- H interstitial in low-density amorphous InGaZnO₄ (4.75 g/cm³), 168-atom sample no. 1, Fermi level at the conduction band minimum, against ½H2: HISS (remark: a learned potential made the glass; not checked against measurements) min. E_f over sites (charge state +1) -0.48 eV, ΔE_f(q = -1) at the lowest-energy site, with q = -1 limited to the hydride -0.05 eV